Relaxed structures from a DFT study of these cases:
- bulk polar (Pca21) Hf0.5Zr0.5O2; ordered alloy, stress-free
- bulk fcc Ir; stress-free
- a shorted capacitor of polar (Pca21) Hf0.5Zr0.5O2 (111) between Ir(111) electrodes; 6 cation planes thick, ordered alloy, fcc Ir strained to fit the film, abrupt single-domain model

They can include metastable forms, forms that only their symmetry keeps from distorting, and reference structures, such as a clean host or a free molecule. Many lattices were held, and may come from another functional. Learned potentials proposed many of the starting structures, and made any amorphous part.

A periodic stack of film and electrode (2 F, 12 Hf, 35 Ir, 46 O and 12 Zr atoms), relaxed in r2SCAN+rVV10 with its third lattice vector free:
107
Lattice="-3.4862 6.227 0 -7.2698 0 0 -0.7618 -3.0352 29.1978" pbc="T T T"
Hf -8.982 3.216 0.162
O -3.464 1.989 0.496
O -9.087 5.307 0.908
O -7 3.035 0.963
O -0.682 0.393 1.637
O -4.616 3.735 1.898
O -3.365 -0.035 2.044
O -9.163 3.187 2.281
O -5.501 1.147 2.74
Hf -3.571 2.009 2.72
Zr -7.302 2.078 2.84
Zr -8.694 5.243 2.962
Hf -5.187 5.33 3.04
O -6.95 4.092 3.49
O -1.778 1.178 3.773
O -3.253 5.103 3.85
O -4.124 2.514 4.608
O -4.616 -0.405 4.938
O -6.856 2.095 5.037
O -5.374 5.311 5.184
O -8.986 3.278 5.65
Hf -7.036 4.12 5.693
Zr -3.525 4.2 5.799
Zr -1.429 1.144 5.882
Hf -5.187 1.232 5.988
O -6.969 -0.015 6.425
O -5.25 3.316 6.725
O -3.241 1.001 6.805
O -7.601 4.613 7.586
O -8.1 1.726 7.87
O -3.059 4.218 7.982
O -5.377 1.2 8.124
O -1.716 -0.821 8.575
Hf -7.046 0.021 8.646
Zr -3.528 0.088 8.741
Zr -4.922 3.277 8.83
Hf -8.664 3.351 8.942
O -3.188 2.102 9.371
O -5.257 -0.786 9.698
O -6.719 3.113 9.778
O -7.634 0.542 10.531
O -4.3 3.876 10.755
O -3.054 0.092 10.914
O -8.84 3.317 11.08
Hf -3.25 2.135 11.542
O -5.213 1.278 11.575
Zr -7.026 2.21 11.723
Zr -4.878 -0.841 11.789
Hf -1.374 -0.768 11.899
O -6.615 4.224 12.377
O -6.705 -1.005 12.653
O -8.78 1.345 12.685
O -3.979 2.814 13.295
O -4.13 -0.148 13.734
O -6.642 2.245 13.954
O -1.522 -0.735 14.094
F -8.623 3.652 14.099
Zr -10.582 4.245 14.643
Hf -6.7 4.377 14.633
F -6.462 0.037 14.824
Zr -8.334 1.282 14.827
Hf -4.851 1.422 14.752
O -2.911 1.997 15.3
O -5.029 3.444 15.439
Ir -3.588 -0.868 17.257
Ir -7.615 2.705 17.313
Ir -6.157 -1.726 17.375
Ir -8.188 0.031 17.395
Ir -5.577 0.908 17.424
Ir -2.93 1.812 17.391
Ir -5.022 3.602 17.457
Ir -4.61 -2.024 19.578
Ir -2.02 -1.153 19.569
Ir -6.652 -0.256 19.614
Ir -4.015 0.645 19.57
Ir -8.685 1.523 19.583
Ir -6.076 2.409 19.582
Ir -10.709 3.313 19.558
Ir -7.726 -1.433 21.79
Ir -5.087 -0.528 21.802
Ir -2.484 0.356 21.812
Ir -7.127 1.241 21.816
Ir -4.52 2.128 21.795
Ir -9.163 3.017 21.79
Ir -6.546 3.913 21.798
Ir -6.16 -1.704 23.942
Ir -8.22 0.047 24.033
Ir -5.57 0.956 24.028
Ir -10.236 1.845 24.016
Ir -7.614 2.728 24.024
Ir -5.018 3.614 24.012
Ir -3.537 -0.81 24.051
Ir -10.699 3.362 26.121
Ir -4.635 -2.005 26.177
Ir -1.983 -1.143 26.229
Ir -6.613 -0.235 26.154
Ir -8.687 1.547 26.156
Ir -4.052 0.673 26.257
Ir -6.101 2.432 26.263
O -8.681 1.445 28.132
O -1.852 -1.407 28.28
O -4.1 1.094 28.372
O -6.277 2.293 28.649
O -6.426 -1.891 28.697
Hf -4.323 3.131 28.968
Zr -5.977 0.108 29.097
Zr -8.169 3.171 29.124

A periodic stack of film and electrode (2 F, 12 Hf, 35 Ir, 46 O and 12 Zr atoms), relaxed in r2SCAN+rVV10 with its third lattice vector free:
107
Lattice="-3.4862 6.227 0 -7.2698 0 0 1.5731 -2.3252 29.2619" pbc="T T T"
Zr -5.222 3.251 0.024
Hf -9.014 3.172 0.237
O -3.509 1.97 0.541
O -8.963 5.321 0.762
O -7.029 3.044 1.022
O -0.603 0.379 1.671
O -4.611 3.724 1.964
O -3.345 0.005 2.109
O -1.924 3.21 2.291
O -5.495 1.16 2.751
Hf -3.569 1.998 2.799
Zr -7.293 2.087 2.889
Zr -8.678 5.284 2.946
Hf -5.175 5.363 3.075
O -6.958 4.109 3.503
O -1.758 1.205 3.801
O -3.228 5.114 3.865
O -4.12 2.519 4.651
O -4.611 -0.379 4.925
O -6.843 2.115 5.06
O -5.363 5.328 5.199
O -8.982 3.291 5.67
Hf -7.036 4.145 5.716
Zr -3.519 4.219 5.831
Zr -1.423 1.168 5.93
Hf -5.183 1.242 6.032
O -6.957 0 6.444
O -3.238 1.008 6.825
O -5.25 3.331 6.751
O -7.611 4.643 7.595
O -8.087 1.748 7.885
O -3.057 4.229 7.994
O -5.37 1.216 8.156
O -5.198 5.424 8.578
Hf -7.041 0.03 8.675
Zr -3.527 0.098 8.787
Zr -4.91 3.296 8.867
Hf -8.665 3.37 8.97
O -3.172 2.116 9.389
O -8.75 5.447 9.713
O -6.718 3.144 9.784
O -0.364 0.549 10.542
O -4.268 3.916 10.78
O -3.054 0.088 10.937
O -8.842 3.342 11.108
O -5.197 1.303 11.543
Hf -3.253 2.15 11.584
Zr -7.029 2.204 11.721
Zr -4.892 -0.837 11.823
Hf -1.377 -0.756 11.96
O -6.604 4.221 12.377
O -1.525 1.339 12.669
O 0.574 -0.867 12.756
O -3.945 2.826 13.338
O -4.156 -0.179 13.725
O -6.613 2.194 13.859
O -1.54 -0.728 14.135
O -8.639 3.547 14.352
Hf -6.758 4.286 14.567
Hf -4.893 1.385 14.728
Zr -3.234 4.275 14.72
Zr -1.066 1.294 14.775
O -6.485 0.138 15.307
O -2.982 1.721 15.413
O -5.072 3.383 15.469
Ir -3.826 -1.215 17.39
Ir -5.879 0.54 17.362
Ir -7.879 2.387 17.446
Ir -1.191 -0.296 17.516
Ir -3.185 1.485 17.453
Ir -5.262 3.284 17.49
Ir -2.625 4.161 17.514
Ir -2.282 -1.491 19.649
Ir -4.308 0.304 19.586
Ir -6.329 2.059 19.618
Ir -3.718 2.961 19.633
Ir 0.363 -0.589 19.699
Ir -1.672 1.192 19.665
Ir -8.355 3.868 19.682
Ir -4.774 1.79 21.848
Ir -5.374 -0.876 21.876
Ir -2.742 0.021 21.869
Ir -7.398 0.905 21.886
Ir -2.163 2.679 21.868
Ir -6.804 3.569 21.863
Ir -4.201 4.466 21.866
Ir -3.798 -1.159 24.043
Ir -1.189 -0.269 24.147
Ir -5.843 0.599 24.092
Ir -3.22 1.511 24.073
Ir -7.884 2.392 24.087
Ir -5.272 3.294 24.055
Ir -2.651 4.182 24.088
Ir -4.255 0.334 26.247
Ir -6.327 2.112 26.168
Ir -3.723 2.99 26.234
Ir 0.372 -0.579 26.314
Ir -1.687 1.243 26.325
Ir -8.336 3.914 26.261
Ir -2.288 -1.469 26.362
F -6.111 1.926 28.277
O 0.425 -0.749 28.416
O -1.77 1.767 28.507
O -3.957 2.969 29.044
Hf -2.031 3.79 29.003
Zr -2.244 -2.269 29.095
F -4.195 -1.075 29.061
